Computed values

Q: What does HSE06 + spin-orbit coupling give for electrons in the conduction band of ClOSc (No. 59)?
A: The (PF/τ)_max (300 K) is 24 ×10¹⁰ W/(m K² s), the (PF/τ)_max (600 K) is 47 ×10¹⁰ W/(m K² s) and the (PF/τ)_max (900 K) is 56 ×10¹⁰ W/(m K² s).